Calculations on H₂ adsorbed on the Al/Rh-terminated (110) surface of RhAl precovered with Al at 15.8 nm⁻² (1.01 nm² cell) with r2SCAN+rVV10//rev-vdW-DF2 (remark: the same calculation in rev-vdW-DF2 missed its lab check on clean surfaces) yield an adsorption energy E_ads (negative = bound) of -0.04 eV.